DFT results

compound & symmetry & system & method & result & experimental value \\
\hline
NaBa6GdZr2Ti6O24 & Cm & - & r²SCAN & shear modulus μ 68 GPa; Young's modulus 173 GPa & - \\
PtGe$_{3}$O$_{8}$ & P$\bar{4}$2$_{1}$m, tetragonal & - & r²SCAN & ρ 7.71 g/cm^3; decomposition energy (negative if stable) 4 meV atom⁻¹; crystal binding energy relative to isolated atoms 4.85 eV/atom & - \\
SrLaAlTiO$_{6}$ & P4mm, tetragonal & - & HSE & theoretical lowest direct bandgap 3.56 eV; theoretical band gap with SOC 3.24 eV & - \\
LiZnBeAlS4 & P21 & - & r²SCAN & E$_{f}$ -1.26 eV/atom & - \\
FeWN2 & P-6m2 & - & r²SCAN & total magnetic moment per atom 0.99 Bohr magnetons per atom & - \\
ThB$_{2}$O$_{5}$ & Pnc2, orthorhombic & - & HSE & theoretical lowest direct bandgap 6.10 eV; ρ 7.75 g/cm^3 & ThB2O5 (monoclinic, C2/m): density = 5.53 g/cm³ \\
Cd3Sn2TeI4Br4 & P-3m1 & - & DD-r2SCANH with spin-orbit coupling & offset of the lowest direct gap above the band gap computed with DD-r²SCANH 0.00 eV & - \\
niobium(V) oxide & C2/c, monoclinic & (101) face & the study of adsorption in HSE06 (starting from r2SCAN's structures) & ΔE$_{ads}$(H$_{2}$O) at the HSE06 level -0.85 eV; ΔE$_{ads}$(NH$_{3}$) at the HSE06 level -1.14 eV; ΔE$_{ad}$(H$_{2}$O) − ΔE$_{ad}$(NH$_{3}$) from hybrid DFT (HSE06) 0.29 eV & - \\
Sc$_{5}$Hf$_{3}$ & P$\bar{6}$m2, hexagonal & - & GGA-PBEsol & shear modulus μ 45 GPa; Young's modulus 114 GPa & - \\
Ag2CuPSe4 & I-4 & - & HSE & theoretical bandgap energy 1.40 eV & - \\
NaTi$_{2}$W$_{7}$Si$_{18}$N$_{36}$ & P$\bar{6}$m2, hexagonal & - & r²SCAN & E$_{f}$ -1.12 eV/atom & - \\
BiAuO$_{2}$ & P2$_{1}$/m, monoclinic & - & r²SCAN & cell volume per atom 17.5 A^3/atom & - \\
Zr$_{2}$GeSi$_{3}$ & Amm2, orthorhombic & - & r²SCAN & E$_{f}$ -0.65 eV/atom & - \\
Mg$_{4}$SnGe$_{11}$Se$_{24}$ & P312, trigonal & - & r²SCAN & shear modulus μ 15 GPa; Young's modulus 38 GPa & - \\
beryllium nitride & Ia$\bar{3}$, cubic & - & r²SCAN & E$_{f}$ -1.22 eV/atom & formation enthalpy = -1.166 eV/atom (298 K) \\
PtGaSi & P4/nmm, tetragonal & - & r²SCAN & compression modulus 142 GPa & - \\